- ordered GeSe₀.₅S₀.₅ in Pmc2₁, #26: SCAN (remark: doubtful: it includes the strain energy of another functional's geometry) mixing energy relative to GeSe and GeS in the Pnma structure 6.973 meV atom⁻¹